DFT results

BLYP gives ordered MnAl1.5Ga1.5 (C222, #21) (remark: doubtful: it includes the strain energy of another functional's geometry) an enthalpy of mixing ΔH_mix from the I4/mmm end members MnAl3 and MnGa3 of -9.564 meV/atom.